Simulation summary

wurtzite-type GaN with scandium on 41.7% of the cation sites, segregated to every second (0001) plane, stress-free, Ga28Sc20N48 cell, lowest unconstrained path found for polarization reversal in 48 formula units by HSE06 on r²SCAN+rVV10 geometries -> calculated band gap (at the transition state) 3.15 eV
layered hexagonal (held flat) Al0.67Sc0.33N with Gd on 2.08% of the cation sites, stress-free, one quasi-random Al31Sc16GdN48 cell by HSE06 on r²SCAN+rVV10 geometries (remark: this method missed its lab check; 4f levels left out) -> calculated band gap (counting any defect levels) 2.54 eV
antipolar orthorhombic ZrO2 (space group Pbca) with substitutional germanium at 3.12% of cation sites and charge-uncompensated vacancies at 3.12% of O sites, stress-free, one quasi-random Zr31GeO62 cell by HSE06 on r²SCAN+rVV10 geometries (remark: not checked against measurements) -> calculated band gap (counting any defect levels) 2.05 eV
charge-compensated Y/Ge co-doped polar orthorhombic ZrO2 (Pca2_1) with Y on 6.25% and Ge on 3.12% of cation sites and vacancies on 1.56% of O sites, stress-free, one quasi-random Zr29Y2GeO63 cell by HSE06 on r²SCAN+rVV10 geometries (remark: not checked against measurements) -> calculated band gap (counting any defect levels) 5.17 eV